Computed values

[harmonic transition-state theory on optB88-vdW//rev-vdW-DF2] reaction Ta(N(CH3)2)2N* + H* → Ta(N(CH3)2)N* + HN(CH3)2* on N-terminated ε-TaN(10-11) (remark: the same calculation in rev-vdW-DF2 missed its lab check on barriers; the saddle is only one stage's, and another may be higher; DFT didn't follow the whole path): log10 of the forward rate constant in s⁻¹ at 200 °C, per site at unit coverages = -11.8, log10 of the forward rate constant in s⁻¹ at 300 °C, per site at unit coverages = -7.3, log10 of the forward rate constant in s⁻¹ at 400 °C, per site at unit coverages = -4.2, common logarithm of the rate constant of the back reaction in s⁻¹ per site, at 300 °C and unit coverages = 4.5
[harmonic transition-state theory on r2SCAN+rVV10//rev-vdW-DF2] reaction AlH(MeCp)* → AlH* + (MeCp)* on Al/Sc-terminated Al3Sc(111) (remark: the same calculation in rev-vdW-DF2 missed its lab check on barriers): log10 of the rate constant of the forward reaction in s⁻¹ at 200 °C = 6.4, log10 of the rate constant of the forward reaction in s⁻¹ at 300 °C = 7.6, log10 of the rate constant of the forward reaction in s⁻¹ at 400 °C = 8.5, common logarithm of the rate constant of the back reaction in s⁻¹ per site, at 300 °C and unit coverages = 5.1
[harmonic transition-state theory on rev-vdW-DF2] elementary step Mo(CH3C(O)CC(CH3)O)(ads) → Mo(ads) + CH3C(O)CC(CH3)O(ads) on the Mo(110) surface (remark: this method missed its lab check on barriers): log10 of the rate constant of the forward reaction in s⁻¹ at 200 °C = 7.0, log10 of the rate constant of the forward reaction in s⁻¹ at 300 °C = 8.0, log10 of the rate constant of the forward reaction in s⁻¹ at 400 °C = 8.6, common logarithm of the rate constant of the back reaction in s⁻¹ per site, at 300 °C and unit coverages = 4.7
[harmonic transition-state theory on optB88-vdW//rev-vdW-DF2] CH2NH* → CHNH* + H* on the Si-terminated NbSi2(10-12) surface (remark: the same calculation in rev-vdW-DF2 missed its lab check on barriers): log10 of the rate constant of the forward reaction in s⁻¹ at 200 °C = 6.9, log10 of the rate constant of the forward reaction in s⁻¹ at 300 °C = 8.0, log10 of the rate constant of the forward reaction in s⁻¹ at 400 °C = 8.8, common logarithm of the rate constant of the back reaction in s⁻¹ per site, at 300 °C and unit coverages = 6.7, reactive sticking coefficient at 300 °C (log10) = 0.0
[harmonic transition-state theory on rev-vdW-DF2] hydrogen loss from adsorbed CH3CH2CH2 (CH3CH2CH2* → CH3CH2CH* + H*) on the Ni/Si-terminated NiSi(010) slab with bulk axes b < a < c (remark: this method missed its lab check on barriers): log10 of the rate constant of the forward reaction in s⁻¹ at 200 °C = 0.9, log10 of the rate constant of the forward reaction in s⁻¹ at 300 °C = 3.1, log10 of the rate constant of the forward reaction in s⁻¹ at 400 °C = 4.6, common logarithm of the rate constant of the back reaction in s⁻¹ per site, at 300 °C and unit coverages = 1.6
[harmonic transition-state theory on rev-vdW-DF2] HCOOH* → HCOO* + H* on Ru(0001) (remark: this method missed its lab check on barriers): log10 of the rate constant of the forward reaction in s⁻¹ at 200 °C = 11.7, log10 of the rate constant of the forward reaction in s⁻¹ at 300 °C = 12.0, log10 of the rate constant of the forward reaction in s⁻¹ at 400 °C = 12.2, common logarithm of the rate constant of the back reaction in s⁻¹ per site, at 300 °C and unit coverages = 2.5, reactive sticking coefficient at 300 °C (log10) = 0.0
[harmonic transition-state theory on rev-vdW-DF2] reaction Ti(NH3)(Cp)* → Ti(NH3)* + (Cp)* on N/Ti-terminated TiN(100) (remark: this method missed its lab check on barriers): log10 of the rate constant of the forward reaction in s⁻¹ at 200 °C = -7.4, log10 of the rate constant of the forward reaction in s⁻¹ at 300 °C = -3.8, log10 of the rate constant of the forward reaction in s⁻¹ at 400 °C = -1.2, common logarithm of the rate constant of the back reaction in s⁻¹ per site, at 300 °C and unit coverages = 9.4
[harmonic transition-state theory on optB88-vdW//rev-vdW-DF2] SiHCl2(a) → SiCl2(a) + H(a) step on the C49-TiSi2(021) slab terminated by Si (bulk cell with a < c < b) (remark: the same calculation in rev-vdW-DF2 missed its lab check on barriers): log10 of the rate constant of the forward reaction in s⁻¹ at 200 °C = 8.5, log10 of the rate constant of the forward reaction in s⁻¹ at 300 °C = 9.3, log10 of the rate constant of the forward reaction in s⁻¹ at 400 °C = 9.9, common logarithm of the rate constant of the back reaction in s⁻¹ per site, at 300 °C and unit coverages = 7.4
[harmonic transition-state theory on optB88-vdW//rev-vdW-DF2] the reaction Al(C2H5)(dmap)* → Al(dmap)* + C2H5* on Al/Ni-terminated NiAl(110), dmap: 1-dimethylamino-2-propoxide (remark: the same calculation in rev-vdW-DF2 missed its lab check on barriers): log10 of the rate constant of the forward reaction in s⁻¹ at 200 °C = 1.6, log10 of the rate constant of the forward reaction in s⁻¹ at 300 °C = 3.5, log10 of the rate constant of the forward reaction in s⁻¹ at 400 °C = 4.9, common logarithm of the rate constant of the back reaction in s⁻¹ per site, at 300 °C and unit coverages = 9.9
[harmonic transition-state theory on optB88-vdW//rev-vdW-DF2] surface step cyclo[CH(SiI)CHCHCHCH]* → (Cp)* + SiI* on the Ru/Si-terminated CsCl-type RuSi(110) surface (remark: the same calculation in rev-vdW-DF2 missed its lab check on barriers): log10 of the rate constant of the forward reaction in s⁻¹ at 200 °C = 4.9, log10 of the rate constant of the forward reaction in s⁻¹ at 300 °C = 6.4, log10 of the rate constant of the forward reaction in s⁻¹ at 400 °C = 7.3, common logarithm of the rate constant of the back reaction in s⁻¹ per site, at 300 °C and unit coverages = 9.9
[harmonic transition-state theory on rev-vdW-DF2] decomposition of adsorbed cyclo[CH2CH2CHCHCH2CHCHCH] to adsorbed cyclo[CH2CHCHCHCH2CHCHCH] and adsorbed H on Si-terminated PtSi(011) (cell axes b < a < c) (remark: this method missed its lab check on barriers; the surface itself rearranges): log10 of the rate constant of the forward reaction in s⁻¹ at 200 °C = 6.3, log10 of the rate constant of the forward reaction in s⁻¹ at 300 °C = 7.7, log10 of the rate constant of the forward reaction in s⁻¹ at 400 °C = 8.7
[harmonic transition-state theory on rev-vdW-DF2] reaction H2* + Cl* → HCl* + H* on Rh(111) precovered with 6.0 I per nm², cell cross-section 1.01 nm^2 (remark: this method missed its lab check on clean surfaces' barriers; DFT didn't follow the whole path): log10 of the forward rate constant in s⁻¹ at 200 °C, per site at unit coverages = 1.0, log10 of the forward rate constant in s⁻¹ at 300 °C, per site at unit coverages = 3.0, log10 of the forward rate constant in s⁻¹ at 400 °C, per site at unit coverages = 4.4, common logarithm of the rate constant of the back reaction in s⁻¹ per site, at 300 °C and unit coverages = 5.2
[harmonic transition-state theory on rev-vdW-DF2] surface reaction Mo(NH2)Br3(ads) → Mo(NH)Br3(ads) + H(ads) on the Mo/N-terminated (001) plane of β-Mo2N (remark: this method missed its lab check on barriers): log10 of the rate constant of the forward reaction in s⁻¹ at 200 °C = 1.9, log10 of the rate constant of the forward reaction in s⁻¹ at 300 °C = 3.9, log10 of the rate constant of the forward reaction in s⁻¹ at 400 °C = 5.3
[harmonic transition-state theory on rev-vdW-DF2] reaction Ru(dmbd)(CO)2* → Ru(dmbd)(CO)* + CO* on Al-terminated RuAl(100), dmbd: 2,3-dimethylbutadiene (remark: this method missed its lab check on barriers): log10 of the rate constant of the forward reaction in s⁻¹ at 200 °C = 6.3, log10 of the rate constant of the forward reaction in s⁻¹ at 300 °C = 7.2, log10 of the rate constant of the forward reaction in s⁻¹ at 400 °C = 7.8, common logarithm of the rate constant of the back reaction in s⁻¹ per site, at 300 °C and unit coverages = 5.7
[harmonic transition-state theory on r2SCAN+rVV10//rev-vdW-DF2] Al(CH3O)Cl* → Al(CH3O)* + Cl* on the Al-terminated Al3Ta(110) surface (remark: the same calculation in rev-vdW-DF2 missed its lab check on barriers): log10 of the rate constant of the forward reaction in s⁻¹ at 200 °C = 2.9, log10 of the rate constant of the forward reaction in s⁻¹ at 300 °C = 4.7, log10 of the rate constant of the forward reaction in s⁻¹ at 400 °C = 6.0, common logarithm of the rate constant of the back reaction in s⁻¹ per site, at 300 °C and unit coverages = 13.1
[harmonic transition-state theory on rev-vdW-DF2] CH3CHO* → CH3CO* + H* on Ir(211) (remark: this method missed its lab check on barriers): log10 of the rate constant of the forward reaction in s⁻¹ at 200 °C = 13.0, log10 of the rate constant of the forward reaction in s⁻¹ at 300 °C = 13.0, log10 of the rate constant of the forward reaction in s⁻¹ at 400 °C = 13.0, common logarithm of the rate constant of the back reaction in s⁻¹ per site, at 300 °C and unit coverages = 4.4, reactive sticking coefficient at 300 °C (log10) = 0.0
[harmonic transition-state theory on r2SCAN+rVV10//rev-vdW-DF2] reaction Cu(Me-amd)* + H* → Cu* + HMe-amd* on Al-terminated θ-CuAl2(001), HMe-amd: N,N'-dimethylacetamidine, Me-amd: N,N'-dimethylacetamidinate (remark: the same calculation in rev-vdW-DF2 missed its lab check on barriers; the surface itself rearranges; only an estimate, as no saddle converged): log10 of the forward rate constant in s⁻¹ at 200 °C, per site at unit coverages = 1.9, log10 of the forward rate constant in s⁻¹ at 300 °C, per site at unit coverages = 3.6, log10 of the forward rate constant in s⁻¹ at 400 °C, per site at unit coverages = 4.9, common logarithm of the rate constant of the back reaction in s⁻¹ per site, at 300 °C and unit coverages = 3.3
[harmonic transition-state theory on RPBE//rev-vdW-DF2] SiH2N(CH3)2* → N(CH3)2* + SiH2* on Si-terminated NiSi2(111): log10 of the rate constant of the forward reaction in s⁻¹ at 200 °C = 10.7, log10 of the rate constant of the forward reaction in s⁻¹ at 300 °C = 11.2, log10 of the rate constant of the forward reaction in s⁻¹ at 400 °C = 11.6, common logarithm of the rate constant of the back reaction in s⁻¹ per site, at 300 °C and unit coverages = 8.4
[harmonic transition-state theory on RPBE//rev-vdW-DF2] the reaction CpH* → (Cp)* + H* on Si-terminated tetragonal MoSi2(112): log10 of the rate constant of the forward reaction in s⁻¹ at 200 °C = 3.5, log10 of the rate constant of the forward reaction in s⁻¹ at 300 °C = 5.3, log10 of the rate constant of the forward reaction in s⁻¹ at 400 °C = 6.6, reactive sticking coefficient at 300 °C (log10) = -6.3
[harmonic transition-state theory on r2SCAN+rVV10//rev-vdW-DF2] surface step cyclo[CH(SiH)CHCHCHCH]* → cyclo[CH(Si)CHCHCHCH]* + H* on the Ni-terminated δ-Ni2Si(100) surface, axes b < a < c (remark: the same calculation in rev-vdW-DF2 missed its lab check on barriers): log10 of the rate constant of the forward reaction in s⁻¹ at 200 °C = 12.8, log10 of the rate constant of the forward reaction in s⁻¹ at 300 °C = 12.9, log10 of the rate constant of the forward reaction in s⁻¹ at 400 °C = 13.0, common logarithm of the rate constant of the back reaction in s⁻¹ per site, at 300 °C and unit coverages = 11.0
[harmonic transition-state theory on RPBE//rev-vdW-DF2] SiCl2I* → SiCl2* + I* on the Si-terminated Mo3Si(110) surface: log10 of the rate constant of the forward reaction in s⁻¹ at 200 °C = 11.4, log10 of the rate constant of the forward reaction in s⁻¹ at 300 °C = 11.6, log10 of the rate constant of the forward reaction in s⁻¹ at 400 °C = 11.7, common logarithm of the rate constant of the back reaction in s⁻¹ per site, at 300 °C and unit coverages = 11.1
[harmonic transition-state theory on optB88-vdW//rev-vdW-DF2] the reaction Co(CO)3(NO)* → Co(CO)3* + NO* on Al/Co-terminated CoAl(110) (remark: the same calculation in rev-vdW-DF2 missed its lab check on barriers; the program warned about an electronic state; no saddle was found on the path): log10 of the rate constant of the forward reaction in s⁻¹ at 200 °C = 11.6, log10 of the rate constant of the forward reaction in s⁻¹ at 300 °C = 12.0, log10 of the rate constant of the forward reaction in s⁻¹ at 400 °C = 12.3, common logarithm of the rate constant of the back reaction in s⁻¹ per site, at 300 °C and unit coverages = 5.7, reactive sticking coefficient at 300 °C (log10) = 0.0
[harmonic transition-state theory on RPBE//rev-vdW-DF2] SiF3* → SiF2* + F* on W(110): log10 of the rate constant of the forward reaction in s⁻¹ at 200 °C = 6.6, log10 of the rate constant of the forward reaction in s⁻¹ at 300 °C = 7.7, log10 of the rate constant of the forward reaction in s⁻¹ at 400 °C = 8.5, common logarithm of the rate constant of the back reaction in s⁻¹ per site, at 300 °C and unit coverages = 9.8
[harmonic transition-state theory on RPBE//rev-vdW-DF2] SiH3CH3* → CH3* + SiH3* on Si-terminated CoSi2(111) (remark: the reactant is unbound in this method, so this means little): log10 of the rate constant of the forward reaction in s⁻¹ at 200 °C = -8.9, log10 of the rate constant of the forward reaction in s⁻¹ at 300 °C = -5.4, log10 of the rate constant of the forward reaction in s⁻¹ at 400 °C = -2.8